Within HISS + one-dimensional multiphonon theory with HSE06 coupling, an interstitial nitrogen atom in bixbyite In₂O₃ in Ia-3, no. 206 (overall spin moment 2 μB when the defect charge is +1, 1 μB when it is 0) (remark: the host also self-traps holes; such values missed their lab check badly, and real capture can be far faster) is found to have a direct multiphonon capture cross-section at 300 K (hole capture at charge 0) of 6.4e-21 cm².

An arsenic-on-tellurium substitution in zinc-blende CdTe in F-43m, no. 216 (overall spin moment 1 μB when the defect charge is 0, 0 μB when it is -1) was studied in HSE06 (remark: one charge is never the lowest (negative U); such values missed their lab check), where its effective phonon energy (charge 0, along the 0/-1 configuration coordinate) equals 6 meV, its relaxation energy (charge -1, from the geometry of charge 0) equals 0.20 eV, its Huang Rhys factor (charge -1, from the geometry of charge 0) equals 16, its effective phonon energy (charge -1, along the 0/-1 configuration coordinate) equals 11 meV and its emission width at 0 K (electron capture at charge 0) equals 0.14 eV.

Within HSE06 on r2SCAN geometries, cubic SrTiO₃ (Pm-3m) doped with Ta on 12.5% of the Ti sites (2.1×10²¹ cm⁻³) (neutral dopants arranged periodically, fixed undoped r2SCAN cell, without spin-orbit interaction) (remark: not checked against measurements; forms that distort the whole host were lower; unreliable, as the coarse k-mesh may polarize the carriers falsely) is found to have a magnetic moment per dopant of 0.19 μB, a magnetic moment on Ta of 0.00 μB and a magnetic moment on Ta's neighbors of -0.01 μB.

Within rev-vdW-DF2//r2SCAN+rVV10, the etch step (*Ge)2(*GeH)Ge(SH) + HF(g) + H2O(g) → (*Ge)(*GeH)GeF(SH) + *GeH + H2O(g) (HF breaking the Ge-Ge back bond, with H2O as the proton's relay) on Ge(100)-(2×1), with one SH and one H on each dimer, and every SH on the same side of the row (at a site where one Ge atom starts bonded to S at 2.26, Ge at 2.45, Ge at 2.46, Ge at 2.50 Å, 1.28 nm² cell) (remark: not checked against measurements; a better way to the gas may need less) is found to have a desorption energy of the gaseous product of 0.44 eV.

Within r²SCAN, B on Ga's site next to interstitial H in zinc-blende GaAs in F-43m (charge -1, C3v symmetry, local vibrational mode: the 2nd highest of 4, a bend or wag of H across its bond to B, 2-fold degenerate) is found to have a share of the mode's kinetic energy (on the defect's H) of 0.98.

An O atom (neighbours Ga at 1.89 Å (which has 4 O), Zn at 1.92 Å (4 O), In at 2.08 Å (5 O)) in amorphous In-Ga-Zn oxide (In:Ga:Zn = 1:1:2) (defect-free, quenched sample 5, 1 eV broadening, energy scale calibrated to ZnO's measured peak) was studied in LAK with a full core hole on r2SCAN geometries (remark: not checked against measurements; a learned potential made the glass), where its peak cross-section of the O K-edge absorption (1st of 2 peaks) equals 0.92 Mb and its peak cross-section of the O K-edge absorption (2nd of 2 peaks) equals 1.10 Mb.

An S atom (bonded to H and C, and to Ta of the surface) of intact adsorbed BuSH on clean, distorted cubic TaN(100) surface (coverage 0.65 × 10¹⁴ cm⁻²) was studied in PBEsol ΔSCF on r2SCAN+rVV10 geometries (remark: not checked against measurements; the thin slab distorts; the surface is metastable, as it has a lower form; the slab is probably too thin, so it may be 0.4 eV off), where its core-level S 2p3/2 binding-energy shift (relative to S bonded to H and C in gaseous BuSH, after adding the adsorbate-free surface's work function) equals -1.21 eV.

an N vacancy close to the interface between SiO₂ and the underlying Si₃N₄ (at a depth of 1.1 Å in amorphous SiO₂ from interface 1, 3-fold coordinated by Si) was studied in HISS (remark: one site in one model; the defect moves or rebonds away from this site; its rebonding leaves an atom further out short of a bond; not converged with the cell's size; the same calculation in HSE06 missed its lab check), where its effective correlation energy U (charge 0) equals 1.15 eV.

Within ωB97X-D3(BJ), gaseous OsO3(CH3O)(OH) is found to have a dipole moment of 2.59 D.

A magnesium-site vacancy in MgO in Fm-3m, no. 225 (overall spin moment 3 μB when the defect charge is +1, 2 μB when it is 0) was studied in r²SCAN (remark: one charge would lose its carrier to a band; depends on the cell's size; such values missed their lab check), where its emission width at 0 K (electron capture at charge +1) equals 0.47 eV.

Within r²SCAN, an O atom (bonded to 3 In and 1 Ga; 3.62 Å from the defect) at an O vacancy (charge 0; the missing O was bonded to 2 In and 2 Ga; nearest metals Ga at 1.3 Å, In at 1.9 Å, In at 2.2 Å, Ga at 2.6 Å and Ga at 3.6 Å) in amorphous In-Ga-O with In:Ga = 1:1 (remark: not checked against measurements; a learned potential made the glass; with the core hole its sign may differ) is found to have an initial-state O 1s binding-energy shift (relative to its element's mean in the defect-free film) of 0.20 eV and an initial-state O 1s binding-energy shift (relative to the same atom without the defect) of -0.21 eV.

An interstitial oxygen atom in NbB₂ in P6/mmm, no. 191 (ground-state configuration, O adjacent to 2 B) was studied in r²SCAN (remark: the real crystal is probably full of vacancies, unlike this ideal one; rough, from a coarse k-mesh), where its relaxation volume equals 12.8 Å³.

An O atom (bonded to 4 In; 3.49 Å from the defect) at an O vacancy holding one H (charge +1; as H on metal; the missing O was bonded to 3 In; nearest metals In at 2.0 Å, In at 2.3 Å, In at 2.3 Å, Zn at 3.0 Å and In at 3.4 Å) in amorphous In-Zn oxide (In:Zn = 5:1) was studied in r²SCAN (remark: not checked against measurements; a learned potential made the glass; without the cell's charged background, about 0.2 eV higher per unit of positive charge; with the core hole its sign may differ), where its initial-state O 1s binding-energy shift (relative to its element's mean in the defect-free film) equals 0.23 eV and its initial-state O 1s binding-energy shift (relative to the same atom without the defect) equals 0.13 eV.

The reaction O-Mn(C5H5)* + HCOOH → O-Mn(O2CH)* + CpH (co-reactant's ligand exchange; following O-H* + MnCp2 → O-Mn(C5H5)* + CpH; the grafted Mn is bonded to one O and one OH of the surface) on α-cristobalite SiO2(101) with 4.9 single silanols per nm² (1.63 nm² cell) was studied in RPBE//r2SCAN+rVV10 (remark: not checked against measurements; the reference surface isn't in its lowest form; the reference surface relaxed to a lower form; the surface rearranged as it relaxed), where its adsorption energy before reaction (negative if bound) equals -0.23 eV, its reaction energy (from the separated reactants to the separated products) equals -0.55 eV, its reaction energy (from the separated reactants to the separated products, at the best site found) equals -0.62 eV, its reaction energy (from the separated reactants to the adsorbed products, before desorption) equals -0.56 eV and its desorption energy of the gaseous product equals 0.00 eV.

Vacancy-mediated vanadium diffusion in TiSi₂ in Cmcm, no. 63 (replacing titanium, paired with a titanium vacancy, with a < c < b) was studied in r²SCAN (remark: not checked against measurements), where its solute-vacancy binding energy (positive if they attract) equals 0.13 eV.

Within rev-vdW-DF2, a parallel bilayer of GaSe-type AlSe on GaSe in AbbA CaaC stacking (anion positions in capital letters, lowest plane first, strained to remove the lattice mismatch) (remark: not checked against measurements) is found to have an electrostatic potential step (vacuum above minus below) of 49.8 mV, an interlayer shear mode of rigid layers of 14.3 cm-1 and an interlayer breathing mode of rigid layers of 27.3 cm-1.

W/WSi₂(112) (adatom, Si-terminated tetragonal substrate, preadsorbed Si at 12.1 nm⁻²) (1.24 nm² of surface per periodic cell) was studied in rev-vdW-DF2 (remark: this method missed its lab check on clean surfaces; the surface itself rearranges; the layer rearranges into a higher form than its reference, and a lower one may exist), where its formation energy (against W(s)) equals 0.10 eV and its change in adsorption energy from the clean surface (positive if weaker) equals -1.35 eV.

O-vacancy defect near the interface of an amorphous La₂O₃ film on amorphous HfO₂ (at a depth of 3.5 Å in amorphous La₂O₃ from interface 1, 4-fold coordinated by La) was studied in HSE06 (remark: one site in one model; a metastable level; the glass itself may hold the carrier; the defect moves or rebonds away from this site; includes a wider rearrangement of the stack; not converged with the cell's size; a lower structure may be missing; this method missed its lab check; includes rebonding), where its vertical level above valence band of amorphous La2O3 (charge +1 to +2) equals 2.91 eV and its mass-weighted displacement ΔQ between the charge states (+2/+1) equals 16.9 amu^½ Å.

the reaction 1/2 [Cu(iPr-amd)]2(g) + 1/4 [Al(CH3)3]2(g) → Cu(s) + 1/2 Al(iPr-amd)(CH3)2(g) + 1/2 CH3CH(CH3)NC(CH3)NC(CH3)CH3(g) + 1/2 CH4(g) (iPr-amd: N,N'-diisopropylacetamidinate) was studied in ωB97M(2) with measured sublimation enthalpies (remark: the same calculation in ωB97M-V missed its lab check), where its reaction enthalpy at 298 K equals -0.50 eV.

Within harmonic transition-state theory on optB88-vdW//rev-vdW-DF2, the reaction Ru(dmbd)(CO)3* → Ru(dmbd)(CO)2* + CO* on Ru(0001) precovered with 10.1 H per nm² (1.59 nm² cell, dmbd: 2,3-dimethylbutadiene) (remark: the same calculation in rev-vdW-DF2 missed its lab check on clean surfaces' barriers; a ligand is bound by another atom than usual; the search may have missed a lower arrangement of the layer; may be too fast, as any rise to the separated fragments isn't counted) is found to have a log10 of the forward rate constant in s⁻¹ (200 °C) of 11.0, a log10 of the forward rate constant in s⁻¹ (300 °C) of 11.4 and a log10 of the forward rate constant in s⁻¹ (400 °C) of 11.7.

A beryllium-on-gallium substitution adjacent to a phosphorus-on-nitrogen substitution in wurtzite GaN (charge state -1) was studied in r²SCAN (remark: such values missed their lab check, which had only other elements), where its initial-state Ga 2p binding-energy shift from the perfect crystal (mean over 3 atoms 2.8 Å from the defect's centre) equals -0.39 eV, its initial-state Ga 2p binding-energy shift from the perfect crystal (one atom 3.0 Å from the defect's centre) equals -0.32 eV, its initial-state Ga 2p binding-energy shift from the perfect crystal (mean over 3 atoms 3.2 Å from the defect's centre) equals -0.38 eV, its initial-state Ga 2p binding-energy shift from the perfect crystal (mean over 2 atoms 3.6 Å from the defect's centre) equals -0.46 eV and its initial-state Ga 2p binding-energy shift from the perfect crystal (mean over 2 atoms 3.8 Å from the defect's centre) equals -0.47 eV.

cyclo[CH₂CH₂CH₂CH₂CH₂CH₂CH₂CH₂] on Al/Cu-terminated (001)-oriented η2-CuAl (axes chosen so that b < c < a) was studied in detailed balance with unit sticking on optB88-vdW//rev-vdW-DF2 (remark: the same calculation in rev-vdW-DF2 missed its lab check on binding energies), where its log10 of the desorption rate constant in s⁻¹ (200 °C) equals 9.1, its log10 of the desorption rate constant in s⁻¹ (300 °C) equals 10.3 and its log10 of the desorption rate constant in s⁻¹ (400 °C) equals 11.1.

orthorhombic antipolar HfO₂ (space group No. 61, Pbca) containing gadolinium on 6.25% of its cation sites and charge-balancing oxygen vacancies on 1.56% of its O sites (polar-phase (111) in-plane lattice, ε_∥ = -2%, this phase in its lowest-energy epitaxial orientation, single quasirandom Hf₃₀Gd₂O₆₃ supercell) was studied in r2SCAN+rVV10, where its effective coordination number of Gd equals 6.8, its mean bond length of Gd equals 2.297 Å, its effective coordination number of Hf equals 6.6, its mean bond length of Hf equals 2.114 Å, its effective coordination number of O equals 3.4 and its mean bond length of O equals 2.119 Å.

the gas-phase dissociative ionization e⁻ + La(iPr-fmd)3 → La(iPr-fmd)2 + iPr-fmd⁺ (rearranged) + 2 e⁻ (iPr-fmd: N,N'-diisopropylformamidinato) was studied in r2SCAN-D4//ωB97X-D3(BJ) (remark: not checked against measurements), where its thermochemical threshold energy at 0 K equals 10.47 eV.

Bi on Nb's site in Nb2N in P-31m (rich limits set by the pure elements or spontaneous vacancies, ignoring other compounds) was studied in RPBE on r2SCAN geometries (remark: not checked against measurements), where its solution energy (Nb-rich, Bi from bulk Bi) equals 4.66 eV and its solution energy (N-rich, Bi from bulk Bi) equals 3.45 eV.

Within CCSD(T)//ωB97X-D3(BJ), the gas-phase dissociative ionization e⁻ + Sn(NHMe)(NEtMe) → Sn(NEtMe) + NHMe⁺ (rearranged) + 2 e⁻ (remark: not checked against measurements) is found to have a thermochemical threshold energy at 0 K of 8.90 eV.

The reaction Ta-N + H2 → Ta-H + H-N of one molecule with one Ta-N bond in non-crystalline Ta₃N₅ (on average for 3 bonds taken as representative) was studied in r2SCAN+rVV10 (remark: barely checked against measurements; a learned potential made the glass; probably about 0.2 eV too low, to judge by coupled cluster on molecules; the search is unsure in glasses with a metal; many such bonds gave no path; at some sites the attacked bond doesn't fully break), where its transition-state energy (relative to the free gas and the empty glass) equals 1.89 eV.

Pt dissolved in MoN in Pnma, no. 62 (chemical-potential range limited by precipitation of the pure elements or by vacancies forming spontaneously, without other compounds as competing phases) was studied in RPBE on r2SCAN geometries (remark: not checked against measurements; the perfect host can distort, which makes this less sure; this route is in doubt), where its equilibrium activation energy of diffusion as an interstitial, from its most stable site (Mo-rich) equals 6.44 eV and its equilibrium activation energy of diffusion as an interstitial, from its most stable site (N-rich) equals 6.88 eV.

Within r2SCAN on HSE06 geometries, a magnesium-on-hafnium substitution adjacent to a magnesium-on-hafnium substitution in HfO₂ in Pca2₁, no. 29 (charge -1, spin 1/2, about C1 symmetry, nucleus: O with 3 Hf at 2.12 to 2.21 Å and 1 Mg at 2.16 Å, 2.99 Å from the atom with the most spin) (remark: this charge is never the stable one; the electron may be partly the host's own; in a test radical the isotropic part was over 25% off the all-electron value) is found to have an isotropic ¹⁷O hyperfine coupling a of -6.00 MHz and an axial ¹⁷O hyperfine coupling b (A∥ = a + 2b) of -5.58 MHz.

Within rev-vdW-DF2, a parallel bilayer of WS2 sliding from AbA BcB to AbA CaC stacking (at -4% biaxial strain, sites lettered from the bottom, anions in capitals) (remark: not checked against measurements; this method probably binds layers somewhat too strongly) is found to have an interlayer binding energy of 23.08 meV/Å², a sliding barrier of 12.92 meV per unit cell and a sliding barrier per area of 1.611 meV/Å².

Within r2SCAN with semicore states, a Ga atom (bonded to 5 O at 1.86 to 2.09 Å) in amorphous 4:1:1 indium-gallium-zinc oxide (sample 7, generated by quenching, no defect introduced) (remark: such values missed their lab check; a learned potential made the glass; the sign means little, as η is near 1) is found to have a quadrupole coupling C_Q of ⁷¹Ga of 27.6 MHz.

Within r²SCAN, a calcium-on-zirconium substitution adjacent to a nitrogen-on-oxygen substitution in monoclinic ZrO₂ in P2₁/c, no. 14 (charge +3, at a 3-fold site of O, C1 symmetry, local vibrational mode: the 2nd highest of 3, mainly a stretch of O-N) (remark: its lab check passed, but had no case like this; the structure may be metastable in r2SCAN) is found to have an isotope shift of the harmonic wavenumber (¹⁵N in place of ¹⁴N at the defect's N) of -24.8 cm-1 and an isotope shift of the harmonic wavenumber (¹⁸O in place of ¹⁶O at an O 1.28 Å from the defect's N) of -22.5 cm-1.